First-principles data

Task: estimate the DFT-r2SCAN result for interstitial H in zinc-blende SiGe (space group F-43m) (an ordered alloy, charge +1, C3v symmetry, atom: the defect's H, with 1 Si and 1 Ge as neighbours).
Answer: Si–H–Ge bond angle 179 degrees